DFT results

Within PBEsol, tetragonal W2ZnSi3 (P4mm) is found to have a C33 of 386.0 GPa, a C44 of 172.9 GPa, an isotropically averaged Drude plasma energy of 3.708 eV, a basal-plane Drude plasma energy ħω_p of 3.942 eV, a Drude plasma energy ħω_p along the c axis of 3.188 eV and a ⟨ρλ⟩ (orientational average) of 12.33 10⁻¹⁶ Ω m².